amorphous SiO$_{2}$ surface carrying 4.1 × 10¹⁴ OH/cm², band of the rock of CH3 bonded to C (mixed with the rock of CH3 bonded to N; C-C stretch of CH3 bonded to C; the highest in wavenumber of 3 such; 3 modes per cell) at the reacting site before the step O-H* + O-Hf(NEtMe)3* → (O)2Hf(NEtMe)2* + HNEtMe (earlier: Hf(NEtMe)4 binds at O-H and loses NEtMe as HNEtMe), 1.5 nm² supercell by GGA-PBEsol (remark: not checked against measurements; one small patch, and a learned potential made the glass; rough, from few k-points) → IR intensity per cell summed over both in-plane directions 11 km/mol
2×1-reconstructed (100) face of silicon with each row consisting of identically oriented NH$_{2}$–Si–Si–H dimers, band of the skeletal bend at N bonded to two C and Hf (mixed with the skeletal bend at Hf bonded to five N; 3 modes per cell) at the reacting site after the step N-H* + Hf(NEtMe)4 → N-Hf(NEtMe)3* + HNEtMe, 1.2 nm² supercell by rev-vdW-DF2 (remark: not checked against measurements; the product may have lower forms) → IR intensity per cell from the dynamic dipole normal to the surface 14 km/mol
β-Si$_{3}$N$_{4}$(0001) functionalized with NH$_{2}$ at 6.0/nm² and NH at 6.0/nm², band of the symmetric N-H stretch of weakly hydrogen-bonded NH2 bonded to Si (2 modes per cell) at the reacting site after the step N-MoF5* + NH3 → N-MoF4(NH2)* + HF (earlier: MoF6 binds at N-H and loses F as HF; one surface proton had also moved), 1.5 nm² supercell by GGA-PBEsol (remark: not checked against measurements; the product may have lower forms) → IR intensity per cell from the dynamic dipole normal to the surface 1.3 km/mol